According to r2SCAN, Cu2CaSiS4 [I-42m, tetragonal] has an effective mass of electrons of 0.96 m_e.
At the r2SCAN+rVV10 level, C16H16Se2 [P21/c] shows an effective mass of electrons of 3.00 m_e.
According to r2SCAN, PuY2Na3S6 [C2/m, monoclinic] has an effective mass of electrons of 14.00 m_e.
According to r2SCAN+rVV10, ordered Mg0.2Cd0.8Te [R3m, rhombohedral] has an effective mass of electrons of 0.12 m_e.
According to r2SCAN, KGeCO7P [P2_1, monoclinic] has an effective mass of electrons of 0.77 m_e.
According to r2SCAN+rVV10, Sn2Ba3S7 [P2_1/c, monoclinic] has an effective mass of electrons of 1.30 m_e.
At the r2SCAN+U level, Mo2BiF11 [Ibam, orthorhombic] shows an effective mass of electrons of 4.20 m_e.
At the r2SCAN level, K3CuZn2F9 [C2/m] shows an effective mass of electrons of 7.30 m_e.
At the r2SCAN+rVV10 level, Rb5AsS4Cl2 [Amm2, orthorhombic] shows an effective mass of electrons of 1.70 m_e.
According to r2SCAN, HgMgSrF6 [P-31c, trigonal] has an effective mass of electrons of 0.75 m_e.
According to r2SCAN+rVV10, SnBeF4 [P2_1/m, monoclinic] has an effective mass of electrons of 1.00 m_e.
At the r2SCAN level, CdCu2SiSe2S2 [C2, monoclinic] shows an effective mass of electrons of 0.18 m_e.
According to r2SCAN+rVV10, PaY2Li2Se6 [C2/m, monoclinic] has an effective mass of electrons of 0.70 m_e.
According to r2SCAN, zabuyelite (Li2CO3) [C2/c] has an effective mass of electrons of 1.90 m_e.
According to r2SCAN+U, VCrMnO4 [Imma, orthorhombic] has an effective mass of electrons of 6.20 m_e.
According to r2SCAN+rVV10, PuBi2Tl3Te6 [C2/m, monoclinic] has an effective mass of electrons of 10.00 m_e.